Calculated properties

compound	theory	remark	Cahill-Watson-Pohl minimum thermal conductivity at T = 300 K [W/mK]	high-temperature minimum thermal conductivity (Cahill model) [W/mK]	longitudinal sound speed c$_L$ [km/s]	transverse sound speed c$_T$ [km/s]
non-crystalline Si$_{0.74}$Li$_{0.2}$Ca$_{0.06}$O$_{1.64}$	r2SCAN+rVV10	a learned potential made the glass	1.0	1.2	5.56	3.32
non-crystalline BCNH (atomic ratio B:C:N:H = 38:31:20:11, density 3.148 g/cm³)	r2SCAN+rVV10	a learned potential made the glass; the glass is under strong stress	2.0	5.6	15.0	8.64
non-crystalline Al$_{0.73}$Ta$_{0.27}$O$_{1.77}$	r2SCAN+rVV10	a learned potential made the glass	1.1	1.3	5.89	3.27
non-crystalline Ti$_{0.62}$Ba$_{0.19}$Si$_{0.12}$Bi$_{0.07}$O$_{1.78}$	r2SCAN+rVV10	a learned potential made the glass	0.91	1.0	5.05	2.64
non-crystalline Se$_{0.52}$As$_{0.29}$Ge$_{0.1}$In$_{0.09}$	r2SCAN+rVV10	a learned potential made the glass; its conductivities tend to be high	0.30	0.31	2.48	1.34
non-crystalline Se$_{0.94}$Ge$_{0.06}$	r2SCAN+rVV10	a learned potential made the glass; its conductivities tend to be high	0.22	0.22	1.94	1.02
non-crystalline Ge$_{0.43}$Te$_{0.38}$Ag$_{0.19}$	r2SCAN+rVV10	a learned potential made the glass; its conductivities tend to be high	0.37	0.38	2.96	1.57
amorphous C$_{16}$H$_{39}$Si$_{45}$ (mass density 2.186 g cm⁻³)	r2SCAN+rVV10	a learned potential made the glass; the alloy has partly unmixed	1.3	1.7	7.38	3.97
non-crystalline silicon calcium oxynitride (Si$_{0.87}$Ca$_{0.13}$O$_{0.478}$N$_{0.928}$)	r2SCAN+rVV10	a learned potential made the glass	1.4	1.9	8.31	4.81
non-crystalline Al$_{0.39}$Si$_{0.35}$Ba$_{0.26}$O$_{1.55}$	r2SCAN+rVV10	a learned potential made the glass	0.85	0.94	4.88	2.68
non-crystalline silicon magnesium oxynitride (Si$_{0.95}$Mg$_{0.05}$O$_{1.517}$N$_{0.289}$)	r2SCAN+rVV10	a learned potential made the glass; the cells have voids	1.1	1.4	6.48	3.87
non-crystalline tin zinc oxide (Zn/(Sn+Zn) = 0.32)	r2SCAN+rVV10	a learned potential made the glass	0.96	1.1	5.19	2.66
non-crystalline Hf$_{0.6}$Al$_{0.2}$Zr$_{0.14}$Si$_{0.06}$O$_{1.9}$	r2SCAN+rVV10	a learned potential made the glass	0.99	1.1	5.13	2.72
non-crystalline Ta$_{0.52}$Ba$_{0.19}$Ti$_{0.17}$Nb$_{0.12}$O$_{2.13}$	r2SCAN+rVV10	a learned potential made the glass	0.74	0.79	4.05	2.19
non-crystalline ZrTiO$_x$ (Zr:Ti = 87:13)	r2SCAN+rVV10	a learned potential made the glass	1.1	1.3	6.20	3.17
non-crystalline Si$_{0.39}$Se$_{0.31}$Sb$_{0.19}$Te$_{0.11}$	r2SCAN+rVV10	a learned potential made the glass; its conductivities tend to be high	0.37	0.38	2.99	1.71
non-crystalline ZrHfTiO$_x$ (Zr:Hf:Ti = 76:12:12)	r2SCAN+rVV10	a learned potential made the glass	1.1	1.3	6.02	3.03
non-crystalline In$_{0.38}$Sn$_{0.36}$Al$_{0.18}$Hf$_{0.08}$O$_{1.72}$	r2SCAN+rVV10	a learned potential made the glass	1.0	1.2	5.55	2.87
non-crystalline Zn$_{0.62}$In$_{0.2}$Ga$_{0.13}$Sn$_{0.05}$O$_{1.22}$	r2SCAN+rVV10	a learned potential made the glass	0.94	1.1	5.08	2.55
amorphous Sn31In30Ga22W17 oxide	r2SCAN+rVV10	a learned potential made the glass	0.85	0.94	4.59	2.40
non-crystalline Se$_{0.7}$Te$_{0.25}$P$_{0.05}$	r2SCAN+rVV10	a learned potential made the glass; its conductivities tend to be high	0.24	0.24	2.11	1.10
non-crystalline Si$_{0.5}$Al$_{0.29}$Zr$_{0.21}$O$_{1.86}$	r2SCAN+rVV10	a learned potential made the glass	1.1	1.3	5.77	3.41
non-crystalline Hf$_{0.41}$Ta$_{0.37}$Ge$_{0.22}$O$_{2.19}$	r2SCAN+rVV10	a learned potential made the glass	0.81	0.88	4.27	2.30
amorphous Al$_{2}$O$_{3}$–MgO–SiO$_{2}$ (42.9 mol% Al$_{2}$O$_{3}$, 47.1 mol% MgO, 10 mol% SiO$_{2}$)	r2SCAN+rVV10	a learned potential made the glass	1.4	1.8	7.45	4.18